Calculated properties

hybrid DFT (HSE06) gives a sheet of Bi2As2SeTe5 (remark: doubtful) a conduction band minimum below the vacuum level of 4.2 eV.
MS2 predicts that beta-TaRu has a heat of formation of -0.3 eV per atom.
PBE+D3(BJ) gives SnGeSi2O8 (C2) (+0.8% uniaxial strain along [100]) a CBM effective mass of 0.56 m_e.
PET-OMat-S (machine-learned potential) gives Pb5Si3C2 (Cm) a lowest q = 0 optical phonon frequency ν_opt (minus sign if imaginary) of 10.33 1/cm.